Calculated properties

clean (0001) facet of Ru, H2 adsorbed on a full inhibitor layer of 1,3-dimethylimidazol-2-ylidene (bound by IMe → C5H7N2* + ½ H2; 3.8 per nm²), in-plane cell area 1.57 nm², pressure of the gas 10 Pa by transition-state theory on r2SCAN+rVV10 (remark: this method missed its lab check on layers' densities and losses) -> log10 of the equilibrium fractional coverage by the intact molecule, ignoring reactions (250 °C) -7.4
a-Al2O3 with a surface OH coverage of 7.2 per nm², H2 adsorbed on a full inhibitor layer of butanoic acid (bound by nPrCOOH + OH* → C4H7O2* + H2O; 4.5 per nm²), in-plane cell area 1.11 nm², pressure of the gas 10 Pa by transition-state theory on optB88-vdW//r2SCAN+rVV10 (remark: r2SCAN+rVV10 missed its lab check on layers' densities and losses; one patch of a glass that a learned potential made; the reference surface relaxed to a lower form; the slab has a lower form) -> log10 of the equilibrium fractional coverage by the intact molecule, ignoring reactions (250 °C) -8.2
a-SiO2 with a surface OH coverage of 4.1 per nm², dicarbonyl(cyclopentadienyl)cobalt adsorbed on a full inhibitor layer of (dimethylamino)trimethylsilane (bound by SiMe3(NMe2) + H* → SiC3H9* + C2H7N; 2.8 per nm²), less one molecule per cell,, in-plane cell area 1.45 nm², pressure of the gas 10 Pa by transition-state theory on rev-vdW-DF2//r2SCAN+rVV10 (remark: not checked against measurements; one patch of a glass that a learned potential made; the slab has a lower form; with estimated vibrations) -> log10 of the equilibrium fractional coverage by the intact molecule, ignoring reactions (250 °C) -8.4
clean (110) facet of W, tetrakis(dimethylamido)hafnium adsorbed on a full inhibitor layer of 1-octanethiol (bound by OctSH → C8H17S* + ½ H2; 6.1 per nm²), less one molecule per cell,, in-plane cell area 1.48 nm², pressure of the gas 10 Pa by transition-state theory on r2SCAN+rVV10 (remark: not checked against measurements; with estimated vibrations) -> log10 of the equilibrium fractional coverage by the intact molecule, ignoring reactions (250 °C) -10.6
TiN (100), bare, (1,3-cyclohexadiene)(p-cymene)ruthenium adsorbed on a full inhibitor layer of acetic acid (bound by AcOH → C2H3O2* + ½ H2; 5.6 per nm²), less one molecule per cell,, in-plane cell area 1.78 nm², pressure of the gas 10 Pa by transition-state theory on r2SCAN+rVV10 (remark: not checked against measurements; with estimated vibrations) -> log10 of the equilibrium fractional coverage by the intact molecule, ignoring reactions (250 °C) -5.3
a-HfO2 with a surface OH coverage of 6.7 per nm², B2H6 adsorbed, in-plane cell area 1.19 nm², pressure of the gas 10 Pa by transition-state theory on r2SCAN+rVV10 (remark: not checked against measurements; one patch of a glass that a learned potential made) -> log10 of the equilibrium fractional coverage by the intact molecule, ignoring reactions (250 °C) -6.2
clean (110) facet of Cu, bis(ethylcyclopentadienyl)ruthenium adsorbed on a full inhibitor layer of (dimethylamino)trimethylsilane (bound by SiMe3(NMe2) → SiC5H14N* + ½ H2; 1.9 per nm²), less one molecule per cell,, in-plane cell area 1.08 nm², pressure of the gas 10 Pa by transition-state theory on rev-vdW-DF2//r2SCAN+rVV10 (remark: not checked against measurements; with estimated vibrations) -> log10 of the equilibrium fractional coverage by the intact molecule, ignoring reactions (250 °C) -2.4
hydroxylated monoclinic ZrO2(-111), with 4.5 bridging OH per nm², carrying the product of O-H* + MoOF4 → O-MoOF3* + HF, H2 adsorbed, in-plane cell area 1.33 nm², pressure of the gas 10 Pa by transition-state theory on ωB97M-V//r2SCAN+rVV10 (remark: not checked against measurements; includes a rearrangement of the surface) -> log10 of the equilibrium fractional coverage by the intact molecule, ignoring reactions (250 °C) -9.2